Crystal; Symmetry; System; Method; Remark; Result; observed
Rh3AgSn2; C2/m; -; r²SCAN; -; bulk modulus 172 GPa; -
Y₂CoMnO₆; Cm; -; HSE06; -; net moment 0.00 μB per atom; -
Y₃BiO₇(110) surface; Cmcm; -; r²SCAN; may be polar; surface energy 1.11 J/m²; -
Mg₈Bi₇(01-12) surface; P-3m1; -; r2SCAN+rVV10; -; surface energy 0.41 J/m²; -
Sc4MgCu3; Im-3m; -; r²SCAN; -; "shear modulus 44 GPa; Young's modulus 112 GPa"; -
MgCu₂AlSi₃AsP₈; P-4; -; r²SCAN; -; "density 3.18 g/cm³; energy above competing phases 64 meV/atom; cohesive energy 3.88 eV/atom"; -
Bi₂O₃ (bismuth oxide); Fd-3m; -; r2SCAN+rVV10; -; "density 8.83 g/cm³; energy above competing phases 50 meV/atom; cohesive energy 3.99 eV/atom"; "Bi2O3 (P21/c): cohesive energy = 1735.6 kJ/mol, or 3.5977 eV per atom (298.15 K, enthalpy of atomisation at 298 K); Bi2O3 (α, P21/c): density = 9.2 g/cm³ (directly measured density)"
LiIn14RuO24; P-1; -; r²SCAN; -; "shear modulus 59 GPa; Young's modulus 156 GPa"; -
Sb4TeSe5; Pmn21; -; r2SCAN+rVV10; -; net moment 0.00 μB per atom; -
ThAl₄C₄; I4; -; r²SCAN; -; volume 12.5 Å³ per atom; -
Ba₂InAlO₅; P4/ncc; -; HSE06; -; "calculated least direct gap 2.92 eV; density 5.32 g/cm³; energy above competing phases 236 meV/atom"; -
Li₄SrO; P4/nmm; -; r²SCAN; -; volume 19.6 Å³ per atom; -
C₂H₆BPO₃; P3; -; r2SCAN+rVV10; -; volume 10.0 Å³ per atom; -
Y₂O₂(CO₃) (yttrium oxycarbonate); C2/c; -; HSE06; -; calculated least direct gap 6.17 eV; -
Cr₂FeC₆Sb₂Te₂; P-3m1; -; r²SCAN; -; energy of formation -0.07 eV per atom; -
elpasolite Cs2NaScBr6; Fm-3m; -; r2SCAN+rVV10; -; calculated band gap 3.55 eV; -
Ba₁₆LaBi₈In₇O₄₈; Fm-3m; -; r2SCANh; -; volume 15.2 Å³ per atom; -
MgTi₃O₆; R3; -; r²SCAN; -; "largest atomic moment 0.50 μB; magnetisation 0.23 T; lead of parallel spins over the best other order 16 meV per magnetic atom"; -
Er₆PtI₁₀; P-1; -; r2SCAN+rVV10; -; energy of formation -1.48 eV per atom; -
BaY4Pt5; Pnma; -; r²SCAN; -; "density 10.40 g/cm³; energy above competing phases 22 meV/atom; cohesive energy 5.93 eV/atom; states at Fermi level 0.55 per eV per atom"; -
Bi₁₆CrMoSb₁₄Te₄₈; Cm; -; r2SCAN+rVV10; -; volume 33.6 Å³ per atom; -
PdRuSbTe₃; Pm; -; r²SCAN; -; "adsorption energy of OH by r2SCAN 0.30 eV; adsorption energy of OOH by r2SCAN 3.71 eV"; -
Ti2Ge3Si; Pmma; -; r²SCAN; -; "shear modulus 88 GPa; Young's modulus 211 GPa"; -
BiCu₂SbSe₄; Pmn2₁; -; r2SCAN+D4; -; bulk modulus 49 GPa; -
Rb₂(NO₂)Br; Pmc2₁; -; HSE06+D3; -; volume 23.0 Å³ per atom; -
Ir₈O; P-3m1; -; r²SCAN; -; energy of formation 0.21 eV per atom; -
BiTe₂O₅I; Amm2; -; r2SCANh; -; "calculated least direct gap 3.48 eV; calculated band gap with spin-orbit coupling 2.80 eV; density 6.08 g/cm³; energy above competing phases 47 meV/atom"; -
ScAl₃C₃; Pnma; -; r2SCAN+rVV10; -; "shear modulus 150 GPa; Young's modulus 351 GPa"; -
ScNiCu₂(211) surface; Pmmn; NM calculation; r²SCAN; -; work function 3.94 eV; -
La₂Ta₂O₇I₂; P4₂/m; -; r²SCAN; -; energy of formation -3.01 eV per atom; -
Nb₄Co₄GaGe₃; P-43m; -; r²SCAN; -; mean energy of a set of vacancies 2.13 eV; -
Cu₂Hg₂CdBe₃Al₂Te₁₀; C2; -; r2SCAN+rVV10; -; net moment 0.00 μB per atom; -